First-principles data

Crystal & Space group & System & Functional & Remark & Result & experiment \\
\hline
YZn3N3 & P63/mmc & As substituting for N (6-fold site), 1 in 18 & hybrid DFT (HSE06) & - & calculated maximum gap around the Fermi energy 1.620 eV; calculated E_LUMO − E_HOMO 1.620 eV & - \\
Cd3Zn3Se5Te & P3m1 & substitutional iodine impurity at the selenium site (I(Se)) (site 2 of 5), substituted fraction x = 1/15 & hybrid DFT (HSE06) & - & calculated maximum gap around the Fermi energy 1.348 eV; calculated E_LUMO − E_HOMO 0.000 eV & - \\
Sr2B2S5 & P1 & neutral sulfur interstitial (S(i)), supercell of 36 atoms & r²SCAN+D3(BJ) & - & calculated maximum gap around the Fermi energy 2.822 eV; calculated E_LUMO − E_HOMO 2.822 eV & - \\
Y3ScO6 & R-3 & substitutional antimony impurity at the scandium site (Sb(Sc)) (site 1 of 2), substituted fraction x = 1/4 & DFT (r2SCAN) & - & calculated maximum gap around the Fermi energy 2.910 eV; calculated E_LUMO − E_HOMO 2.910 eV & - \\
KBiSSe & R3m & neutral selenium interstitial (Se(i)), supercell of 28 atoms & MGGAC & - & calculated maximum gap around the Fermi energy 1.713 eV; calculated E_LUMO − E_HOMO 1.713 eV & - \\
MgHgZn4Te6 & Cm & Al substituting for Zn (site 1 of 4), 8.33% Al & DFT (PBEsol) & - & calculated maximum gap around the Fermi energy 0.725 eV; calculated E_LUMO − E_HOMO 0.000 eV & - \\
Ga4Al3P7 & Imm2 & neutral P-on-Al antisite (site 1 of 2), 28-atom cell & DFT (PBEsol) & - & calculated maximum gap around the Fermi energy 0.643 eV; calculated E_LUMO − E_HOMO 0.000 eV & - \\
zincblende zinc telluride & - & substitutional scandium impurity at the zinc site (Sc(Zn)), substituted fraction x = 1/16 & hybrid DFT (HSE06) & - & calculated maximum gap around the Fermi energy 1.980 eV; calculated E_LUMO − E_HOMO 0.128 eV; highest spin magnetic moment among all atomic sites 0.649 μ_B & undoped ZnTe (cubic, F-43m): band gap 2.2 eV (298 K) \\
Al3BP2As2 & Pmm2 & - & r²SCAN+SOC & - & calculated maximum gap around the Fermi energy 0.963 eV; calculated E_LUMO − E_HOMO 0.963 eV & - \\
CsRbLi4As2 & Pmm2 & substitutional zinc impurity at the lithium site (Zn(Li)) (site 1 of 2), substituted fraction x = 1/16 & hybrid DFT (HSE06) & - & calculated maximum gap around the Fermi energy 1.016 eV; calculated E_LUMO − E_HOMO 0.000 eV & - \\
BaCa2MgSi2O8 & P-3 & - & GW (G₀W₀@r²SCAN) & - & calculated maximum gap around the Fermi energy 7.549 eV; calculated E_LUMO − E_HOMO 7.549 eV & - \\
CuGaSi2O6 & R3 & neutral missing oxygen atom (V(O)) (next to 1 Ga and 2 Si), supercell of 40 atoms & HSEsol & - & calculated maximum gap around the Fermi energy 2.844 eV; calculated E_LUMO − E_HOMO 2.844 eV & - \\
Ga2Al2TeSe3 & P3m1 & neutral missing selenium atom (V(Se)) (site 2 of 6), supercell of 48 atoms & HSE06+D3(BJ) & - & calculated maximum gap around the Fermi energy 0.738 eV; calculated E_LUMO − E_HOMO 0.738 eV & - \\
Ga2MnWO8 & Cmmm & neutral hydrogen at an interstitial site (H(i)), supercell of 24 atoms & N12 & doubtful & calculated maximum gap around the Fermi energy 0.401 eV & - \\
Ge2VF8 & C2/m & - & r²SCAN+D3(BJ)-ATM & - & calculated maximum gap around the Fermi energy 1.260 eV; calculated E_LUMO − E_HOMO 1.260 eV & - \\
Ce2SeF4 & R-3m & substitutional chlorine impurity at the fluorine site (Cl(F)) (6-fold site), doped with 25% chlorine & LDA+U & doubtful & calculated maximum gap around the Fermi energy 2.732 eV & - \\